DFT results

At the DFT-PBE level, rhombohedral Al2GaYO6 (R32) shows a density ρ of 5.120 g/cm3, a mean nearest-neighbour distance of 1.916 Å, an a of 5.162 Å, a unit-cell edge length c of 13.01 Å and an average distance from the Ga site to its 3 nearest neighbors of 1.924 Å.